crystal  space group  case  method  remark  total magnetic moment per atom [μ_B/atom]
Hf2WTiO8  Pm  -1.6% biaxial strain in the (001) plane  DFT-r2SCAN  -  0.12
CdCoO2  P-4m2  -  RPBE  not the ground state  0.76
Mn2STe  P3m1  -  DFT-HSE06  -  0.00
MnFe2Ni9  P4/mmm  +1% biaxial strain in the (001) plane, other dimensions held  DFT-PBE  -  1.20